Computed values

Compound  Space group  System  Method  Remark  Result
clean Si0.75Ge0.25(001) with the 2×1 reconstruction  -  gain peak (mostly the Si-H stretch of SiH bonded to three Si) in the infrared difference spectrum (after less before, reacting groups only, field normal to the surface, 20 cm-1 line width) of the step PH3(g) → PH2* + H* (at the two atoms of one dimer (bare Si and bare Si)), A_cell = 2.4 nm²  r2SCAN+rVV10  the product may have lower forms  harmonic wavenumber 2163 cm-1
amorphous In-Mg-Zn oxide (In:Mg:Zn = 3:1:2)  -  -  DD-PBE0  a learned potential made the glass; not checked against measurements  electronic dielectric constant 3.78
β-Ga2O3  C2/m  F on O's site next to a vacancy of Ga, on the Ga site with 4 O neighbours at a mean 1.84 Å and the O site with 3 Ga neighbours at a mean 1.91 Å, net spin 3 μB at charge +1 and 2 μB at charge 0, in a metastable form at charge 0  DD-r2SCAN + one-dimensional multiphonon theory with HSE06 coupling  the spin is unsure; from an extrapolated curve; other routes probably dominate; such values missed their lab check badly, and real capture can be far faster  direct multiphonon capture cross-section at 300 K (electron capture at charge +1) 1.1e-22 cm²
β-Si3N4(0001) terminated with 6.0 NH2 and 6.0 NH groups per nm²  -  reaction Ni(CO)4 → Ni(CO)3* + CO (neutral ligand's displacement), lateral cell area of 1.50 nm²  ωB97M-V//r2SCAN+rVV10  not checked against measurements  activation barrier (from the adsorbed state) 0.91 eV; transition-state energy (relative to the separated reactants) 0.49 eV; reverse barrier (from the adsorbed products) 0.26 eV; overall barrier (largest rise from any state to a later one, desorption included) 0.91 eV
hydroxylated α-cristobalite SiO2(101) (single silanols, 4.9 OH/nm²)  -  adsorbed product of the step O-HfCl3* + AcOH → O-HfCl2(OAc)* + HCl (earlier: HfCl4 binds at O-H and loses Cl as HCl), surface coverage 0.61 nm⁻²  r2SCAN on r2SCAN+rVV10 geometries  the product may have lower forms  shift of the vacuum level by the adsorbate (relative to the adsorbate-free surface) 0.15 eV
SiO2/4H-SiC(1-100)  -  interstitial H (charge -1; 1.2 Å into the amorphous SiO2 from the interface; nearest its centre are H at 0.0 Å, O at 1.0 Å and O at 1.5 Å) in a stack  PBEsol on HSE06 geometries  atoms' shifts narrowly missed their lab check; one small model of the interface; its carriers may lie in a trap of the stack's own; atoms move off their sites; the H stays a proton, with its electrons on the stack's own atoms  initial-state O 1s binding-energy shift caused by the defect (one atom 2.7 Å from the defect's centre) -0.58 eV; initial-state Si 2p binding-energy shift caused by the defect (one atom 2.8 Å from the defect's centre) -0.30 eV; initial-state C 1s binding-energy shift caused by the defect (one atom 2.9 Å from the defect's centre) -0.73 eV; initial-state O 1s binding-energy shift caused by the defect (one atom 3.0 Å from the defect's centre, the 3rd highest in value of 3 sorts there) -2.07 eV; initial-state O 1s binding-energy shift caused by the defect (one atom 3.0 Å from the defect's centre, the 2nd highest in value of 3 sorts there) -0.41 eV; initial-state O 1s binding-energy shift caused by the defect (one atom 3.0 Å from the defect's centre, the highest in value of 3 sorts there) -0.28 eV
fluorinated rutile SnO2(110) (9.3 F/nm²)  -  reaction Sn(CH3)2* + F* + Al(CH3)3(g) → Sn(CH3)3* + AlF(CH3)2(g) at a top Sn atom (originally bonded to 5 O and 1 F), A = 1.29 nm² per surface cell  HSE06-D3(BJ)//r2SCAN+rVV10  not checked against measurements; a state may be metastable; sensitive to the slab's thickness  reaction energy of the ligand's uptake -0.79 eV
MgZnSe2  P-4m2  Hf on Mg's site, an ordered alloy  r2SCAN+rVV10 with HSE06 band edges  spin-orbit coupling matters here, and is left out; less sure for a partly filled d or f shell; the host's gap may be too narrow  transition level above valence band (+2/+1) 1.99 eV; transition level below conduction band (+2/+1) 0.96 eV; transition level above valence band (+1/0) 2.65 eV; transition level below conduction band (+1/0) 0.29 eV
interstitial H in amorphous Ga-Zn oxide (Ga:Zn = 5:1)  -  174-atom sample no. 2  DD-PBE0 + transition-state theory with r2SCAN prefactors  a learned potential made the glass; the activation energy is too high, to judge by measurements  log10 of the defect's diffusivity in cm²/s (charge +1, at 100 °C) -13.1; log10 of the defect's diffusivity in cm²/s (charge +1, at 200 °C) -10.8; log10 of the defect's diffusivity in cm²/s (charge +1, at 300 °C) -9.3; log10 of the defect's diffusivity in cm²/s (charge +1, at 400 °C) -8.4
bare Ru(0001) slab  -  C atom (in C6H18N3Ti; bonded to 3 H and N; C-N 1.46 Å; one of 5 alike) of the adsorbed product of the step Ti(NMe2)4 → Ti(NMe2)3* + NMe2*, surface coverage 0.99 nm⁻²  PBEsol ΔSCF on r2SCAN+rVV10 geometries  not checked against measurements; the product may have lower forms  core-level C 1s binding-energy shift (relative to C bonded to 3 H and N in gaseous Ti(NMe2)4, a mean over 8 such atoms, after adding the adsorbate-free surface's work function) -0.32 eV
wurtzite gallium(III) nitride  P63mc  indium–vacancy defect pair (In_Ga–Vac_Ga), charge 0, spin 3/2, about Cs symmetry, nucleus: Ga with 4 N at 1.93 to 1.94 Å, 1.94 Å from the atom with the most spin  PBEsol on HSE06 geometries  the isotropic part lacks core polarization  isotropic ⁶⁹Ga hyperfine coupling a -27.3 MHz; axial ⁶⁹Ga hyperfine coupling b (A∥ = a + 2b) 1.08 MHz
A-lanthana  -  silicon–oxygen defect pair (Si_La–O_i), charge +2, spin 1/2, about Cs symmetry, nucleus: O with 4 La at 2.34 to 2.41 Å and 1 O at 2.58 Å, 2.58 Å from the atom with the most spin  HSE  -  net p spin on the atom (in its PAW sphere) 0.028 electrons
gas-phase reaction Rh(C2H4)(acac) + HF → RhH(C2H4)(acac)F  -  acac: acetylacetonate  ωB97X-D3(BJ)  -  Hirshfeld charge on the Rh in the first reactant 0.33 e; F-H distance (reacting bond in the second reactant) 0.93 Å; F-H Mayer bond order (reacting bond in the second reactant) 0.97; Hirshfeld charge on the F in the second reactant -0.22 e
non-crystalline In–Ga–Zn oxide with [In]:[Ga]:[Zn] = 2:1:1  -  O atom (bonded to 2 In and 2 Ga; 2.38 Å from the defect) at an O vacancy holding one H (charge -1; as H on metal; the missing O was bonded to 1 In, 1 Ga and 1 Zn; nearest metals Zn at 1.5 Å, Ga at 1.8 Å, In at 2.0 Å, Ga at 2.7 Å and Zn at 3.5 Å)  r²SCAN  not checked against measurements; a learned potential made the glass; the structure isn't a minimum in HSE06; it may ionize in a larger cell; metals trap two of the electrons, and in HSE06 such forms are almost never as stable as charge +1; without the cell's charged background, about 0.2 eV higher per unit of positive charge; with the core hole its sign may differ  initial-state O 1s binding-energy shift (relative to its element's mean in the defect-free film) -0.63 eV; initial-state O 1s binding-energy shift (relative to the same atom without the defect) -0.52 eV
adsorbate-free wurtzite-structure ZnO(10-10)  -  ordered monolayer of the sulfonic acid C4H10O3S (R-SO3H → RSO3* + H*, R = butyl, H* on a surface anion), 3.98 molecules/nm², 2 per cell  BEEF-vdW on rev-vdW-DF2 geometries  not checked against measurements  reaction energy per molecule (from the uncoated surface and the gas, negative if favourable) -2.47 eV
the aqueous cleavage of the Si-H bond of Si(OSiH3)(SiH3)2-H (a cluster model of silicon's native oxide) by acid hydrolysis with H3O⁺  -  3 further explicit waters, etchant at 1 mol/L, direct path with no adduct  r2SCAN-D4/SMD//B3LYP-D4  this method missed its lab check; the change with temperature is unreliable; a structure keeps a stray imaginary mode; probably too high, as the hydronium must stay beside the bond  log10 of the Eyring rate per bond in s⁻¹ (80 °C, 1 mol/L of etchant) -5.3; log10 of the Eyring rate per bond in s⁻¹ (160 °C, 1 mol/L of etchant) -3.8
ordered Hf0.5Zr0.5O2  Pc  lanthanum–scandium defect pair (La_Hf–Sc_Hf), polar orthorhombic phase, Hf and Zr in alternate (001) planes, charge -1, spin 1/2, about C1 symmetry, nucleus: Hf with 7 O at 2.05 to 2.20 Å, 3.12 Å from the atom with the most spin  r2SCAN on HSE06 geometries  this charge is never the stable one  net spin on the atom (in its Voronoi cell) -0.006 electrons
the aqueous equilibrium [MoO(OH)3(H2O)] + C2H8O7P2 ⇌ [MoO(C2H6O7P2)(OH)(H2O)2] + H2O  -  ligand, in any protonation state: 1-hydroxyethane-1,1-diphosphonate  LC-ωPBE-D3(BJ)/SMD//B3LYP-D4 with no outer waters  not checked against measurements, and ωB97M-V/SMD's mean absolute error on binding constants is 9.3 log units  log10 of the equilibrium constant at 25 °C 10.2
trigonal Te  P3121  interstitial Pd  HSE  an unsure finite-size correction; a lower state may be missing; spin-orbit coupling matters here, and is left out; less sure for a partly filled d or f shell; a charge may not be stable; this method missed its lab check  transition level above valence band (+2/0) 0.04 eV; transition level below conduction band (+2/0) 0.58 eV
amorphous In-Ga oxide (In:Ga = 2:1)  -  O atom (neighbours Ga at 1.85 Å (which has 5 O), Ga at 2.05 Å (5 O), In at 2.18 Å (6 O), In at 2.29 Å (7 O)), defect-free, quenched sample 4, 1 eV broadening, energy scale calibrated to ZnO's measured peak  r2SCAN with half a core hole  not checked against measurements; a learned potential made the glass  peak cross-section of the O K-edge absorption (1st of 3 peaks) 0.84 Mb; peak cross-section of the O K-edge absorption (2nd of 3 peaks) 1.18 Mb; peak cross-section of the O K-edge absorption (3rd of 3 peaks) 1.15 Mb
S substituting for Al at the IrAl(110)/Ta-terminated WC-type TaN(0001) coincidence interface  -  solute replacing Al, d = 1.2 Å from the interface plane, solute density 1/1.14 nm⁻², coincidence cell 9:16, twist 5.9°, ε(TaN) = -0.4%, -4.2%  r²SCAN  not checked against measurements; an idealized interface, with no sites tried inside the TaN  segregation energy from a substitutional site in bulk IrAl (negative if bound) -2.00 eV
non-crystalline In–Ga–Zn oxide with [In]:[Ga]:[Zn] = 1:4:1  -  O atom (neighbours Ga at 1.83 Å (which has 4 O), Ga at 1.92 Å (5 O), In at 2.12 Å (6 O); 3.65 Å from the defect) at an O vacancy (charge 0; the missing O was bonded to 1 In and 2 Ga; nearest metals In at 1.2 Å, Ga at 1.6 Å, Ga at 3.2 Å, Ga at 3.3 Å and Ga at 3.4 Å)  HSE06 on r2SCAN geometries  such values missed their lab check; a learned potential made the glass; includes a lasting rearrangement of the glass  quadrupole coupling C_Q of ¹⁷O 4.95 MHz; field-gradient asymmetry η 0.53
molybdenum phosphide  P-6m2  sodium diffusion by exchange with a vacancy, Mo sublattice, paired with V_Mo, rich limits at the elemental references or the onset of spontaneous vacancy formation, other compounds not considered  optB86b-vdW on r2SCAN geometries  the same calculation in r2SCAN missed its lab check; a structure wasn't relaxed in its final electronic state; diffusion in real samples may be far faster  activation energy of diffusion with equilibrium vacancies (Mo-rich) 5.92 eV; activation energy of diffusion with equilibrium vacancies (P-rich) 4.55 eV
amorphous HfO2 on an amorphous In2O3 substrate  -  O vacancy with 2 La in place of 2 Hf beside it (charge +2; 1.5 Å into the amorphous HfO2 from the interface; nearest its centre are La at 1.7 Å, La at 1.7 Å and O at 2.1 Å) in a stack  PBEsol on HSE06 geometries  atoms' shifts narrowly missed their lab check; one small model of the interface; includes a wider rearrangement of the stack  initial-state O 1s binding-energy shift caused by the defect (one atom 3.8 Å from the defect's centre, the lower in value of 2 sorts there) -0.09 eV; initial-state O 1s binding-energy shift caused by the defect (one atom 3.8 Å from the defect's centre, the higher in value of 2 sorts there) 0.32 eV; initial-state In 3d binding-energy shift caused by the defect (one atom 3.8 Å from the defect's centre) 0.54 eV; initial-state O 1s binding-energy shift caused by the defect (one atom 3.9 Å from the defect's centre) 2.80 eV; initial-state Hf 4f binding-energy shift caused by the defect (one atom 3.9 Å from the defect's centre) 0.73 eV; initial-state Hf 4f binding-energy shift caused by the defect (one atom 4.0 Å from the defect's centre) -0.05 eV
layer of (100)-oriented o-Hf0.5Zr0.5O2 with an amorphous SiO2 underlayer  -  Hf atom (bonded to 6 O at 2.00 to 2.19 Å; 2.4 Å from the defect's centre; 3.4 Å into the orthorhombic Hf0.5Zr0.5O2 from the interface) at an O vacancy (charge +2; 4.5 Å into the orthorhombic Hf0.5Zr0.5O2 from the interface) in a stack  r2SCAN ΔSCF on HSE06 geometries  atoms' shifts narrowly missed their lab check; one small model of the interface; the alloy is an ordered stand-in; the frozen core made Hf's shifts 21% too large in test molecules  core-level Hf 4f binding-energy shift (relative to the mean line inside the orthorhombic Hf0.5Zr0.5O2 without the defect) 0.16 eV
yttrium aluminum garnet (Y3Al5O12)  -  interstitial palladium atom (Pd_i)  DD-RSH-CAM  a lower state may be missing; a further charge may be stable; this method missed its lab check  lowest stable charge 0.00 e
amorphous In-Zn oxide (In:Zn = 1:2)  -  O atom (of a hydroxyl; neighbours Zn at 2.00 Å (which has 5 O), In at 2.15 Å (5 O); H at 0.987 Å; 0.99 Å from the defect) at an O vacancy holding two H (charge +2; as one H on metal and a hydroxyl; the missing O was bonded to 2 In and 1 Zn; nearest metals Zn at 1.9 Å, In at 2.0 Å, In at 2.0 Å, In at 3.2 Å and Zn at 3.9 Å)  HSE06 on r2SCAN geometries  such values missed their lab check; a learned potential made the glass  quadrupole coupling C_Q of ¹⁷O -4.86 MHz; field-gradient asymmetry η 0.72
non-crystalline In–Ga–Zn oxide with [In]:[Ga]:[Zn] = 3:2:1  -  Ga atom (bonded to 4 O; to 5 O without the defect; 3.70 Å from the defect) at an O vacancy (charge +2; the missing O was bonded to 3 In; nearest metals In at 2.0 Å, In at 2.3 Å, In at 2.4 Å, Ga at 3.1 Å and Ga at 3.4 Å)  HSE06 on r2SCAN geometries  such values missed their lab check; a learned potential made the glass  quadrupole coupling C_Q of ⁷¹Ga 20.4 MHz
an extra Ti atom in silicon-rich hydrogenated amorphous silicon nitride (SiN:H) with 13% H  -  charge +4, Fermi level at mid-gap, mean over cells' lowest sites  HSE06 on r2SCAN geometries  not checked against measurements; the glass is a bond-switching model; charge or spin leaves the guest in some cells; an electronic state is unsure; the guest binds to a flaw of the glass in some cells  solution energy (against a free Ti atom) 1.57 eV
aqueous cleavage of the Si-O bond of SiF-O at a corner of the prism Si6O9, on the edge between its two triangles, whose other corners bear H (a cluster model of SiO2) by water (helped by H3PO4)  -  3 additional explicit water molecules, 1 M etchant, associative mechanism  r2SCAN-D4/SMD//B3LYP-D4  this method missed its lab check; the change with temperature is unreliable  log10 of the Eyring rate per bond in s⁻¹ (80 °C, 1 mol/L of etchant) 2.4; log10 of the Eyring rate per bond in s⁻¹ (160 °C, 1 mol/L of etchant) 2.3
gaseous NbCl4(OtBu)  -  name: (tert-butoxo)tetrachloroniobium  binary-encounter-Bethe (BEB) theory on Hartree-Fock orbitals with an ωB97M-V threshold  not checked against measurements  electron-impact ionization rate coefficient (Maxwellian electrons, kT = 2 eV) 3.3e-16 m³/s; electron-impact ionization rate coefficient (Maxwellian electrons, kT = 3 eV) 3.5e-15 m³/s; electron-impact ionization rate coefficient (Maxwellian electrons, kT = 5 eV) 2.8e-14 m³/s; electron-impact ionization rate coefficient (Maxwellian electrons, kT = 10 eV) 1.7e-13 m³/s
hydroxylated α-Al2O3(0001), with 15.3 bridging OH per nm²  -  band of the C-C stretch of CH3 bonded to C (mixed with the bend of OH bonded to two Al; twist of CH2 bonded to C and Ru; the higher in wavenumber of 2 such; one mode per cell) at the reacting site after the step Ru(dmbd)(CO)3 → Ru(dmbd)(CO)2* + CO (dmbd = 2,3-dimethylbutadiene), 1.4 nm² cell  rev-vdW-DF2  such values missed their lab check in r2SCAN+rVV10; the product may have lower forms  harmonic wavenumber 903 cm-1